DFT results

GGA-PBEsol run on YGaOSe2 (space group P4/nmm) finished: harmonic mean of the directional hole effective masses = 0.416 m_0
EV93 run on HfThF8 (space group I-4m2) (remark: doubtful) finished: harmonic mean of the directional hole effective masses = 3.334 m_0
r2SCAN+SOC run on CuGaNi2 (space group P4/mmm, no. 123), [110], [001] shear strain component = +4.5% (remark: doubtful) finished: Fermi velocity averaged over the Fermi surface = 3.942 10⁵ m/s
GGA-PBEsol run on FeCo2PdN (space group P4/mmm), +3.38% shear strain between [110] and [001] finished: magnetic moment per atom = 1.19 μB/atom